Simulation summary

tetragonal CsRbFCl (P4mm) was studied in SevenNet-l3i5 (machine-learned potential), where its formation energy equals -2.29 eV/atom. SVO4F (Pnma) was studied in PBE+U, where its formation energy equals -2.31 eV/atom. Within DFT (PBEsol), monoclinic Mo₆C₅ (C2/m) is found to have a formation energy of -0.03 eV/atom. orthorhombic ZnIn₂S₄ (Aem2) was studied in r2SCAN meta-GGA, where its formation energy equals -0.81 eV/atom. Within DFT (PBE), cubic Mg₄VN₄ (P4̄3m) (remark: doubtful: it includes the strain energy of another functional's geometry) is found to have a formation energy of -0.33 eV/atom. tetragonal Mn₄CoP (P4/mcc) was studied in DFT-LDA (remark: doubtful: it includes the strain energy of another functional's geometry), where its formation energy equals -0.11 eV/atom. Within DFT (PBE), Hf2CO (R-3m) is found to have a formation energy of -1.80 eV/atom. Within PBE+D3, anti-Ruddlesden-Popper Sr₄Sb₂O (remark: doubtful: it includes the strain energy of another functional's geometry) is found to have a formation energy of -1.63 eV/atom. Within DFT (PBEsol), MoRuN2 (Cmc21) (remark: doubtful: it includes the strain energy of another functional's geometry) is found to have a formation energy of -0.07 eV/atom. hexagonal CaCu₅ (P6/mmm) was studied in DFT (PBEsol), where its formation energy equals -0.09 eV/atom. Li2ZnO2 (P-3m1) was studied in DFT (PBEsol), where its formation energy equals -1.70 eV/atom. rhombohedral SrAg₄SbBi (R3m) was studied in DFT (PBEsol), where its formation energy equals -0.26 eV/atom. rhombohedral Hf₅CN₄ (R3̄m) was studied in DFT (PBEsol), where its formation energy equals -1.98 eV/atom. Within r2SCAN+rVV10, tetragonal ordered Sc₀.₅Al₀.₅N (I4̄2d) is found to have a formation energy of -1.70 eV/atom. Within DFT-LDA, hexagonal TaW₂ReS₈ (P6̄m2) (remark: doubtful: it includes the strain energy of another functional's geometry) is found to have a formation energy of -0.92 eV/atom. TaSiC2 (P-4m2) was studied in DFT (PBEsol), where its formation energy equals 0.21 eV/atom. Within PET-OMat-S (machine-learned potential), orthorhombic PtAgCuAl (Pmmm) is found to have a formation energy of -0.37 eV/atom. monoclinic ordered Sc₀.₅In₀.₅N (C2/m) was studied in optB88-vdW (remark: doubtful: it includes the strain energy of another functional's geometry), where its formation energy equals -0.96 eV/atom. Within DFT-LDA, hexagonal ScNbSe₄ (P6̄m2) is found to have a formation energy of -0.99 eV/atom. Within DFT-LDA, half-Heusler VFeSb is found to have a formation energy of -0.22 eV/atom. Within r2SCAN+rVV10, Si2O3 (Cmcm) (remark: doubtful: it includes the strain energy of another functional's geometry) is found to have a formation energy of -2.14 eV/atom. In4AlN4As (Imm2) was studied in rev-vdW-DF2, where its formation energy equals -0.19 eV/atom. Within DFT-LDA, rhombohedral ordered AlSe₀.₅S₀.₅ (R3m) is found to have a formation energy of -0.89 eV/atom. trigonal AsVS₂Se₂ (P3m1) was studied in DFT-LDA (remark: doubtful: it includes the strain energy of another functional's geometry), where its formation energy equals -0.38 eV/atom.